Within r2SCAN+rVV10, for the best-conducting or the mean polarisation, orthorhombic PtCuAsS$_{2}$ [Cmc2$_{1}$] is found to have a photon energy at which transitions between bands give an ε2 of 1 for the best-conducting or the mean polarisation of 0.60 eV.

Within r2SCAN, for the best-conducting or the mean polarisation, rhombohedral Ba$_{2}$TlTeO$_{6}$ [R$\bar{3}$] is found to have a photon energy at which transitions between bands give an ε2 of 1 for the best-conducting or the mean polarisation of 0.54 eV.

Within r2SCAN+rVV10, for the best-conducting or the mean polarisation, orthorhombic ZrI$_{2}$Cl [Cmcm] is found to have a photon energy at which transitions between bands give an ε2 of 1 for the best-conducting or the mean polarisation of 0.32 eV and an energy of the lowest plasmon for the best-conducting or the mean polarisation of 1.77 eV.

Within r2SCAN, for the best-conducting or the mean polarisation, rhombohedral ZrLiS$_{2}$ [R$\bar{3}$m] is found to have a photon energy at which transitions between bands give an ε2 of 1 for the best-conducting or the mean polarisation of 2.57 eV and an energy of the lowest plasmon for the best-conducting or the mean polarisation of 1.85 eV.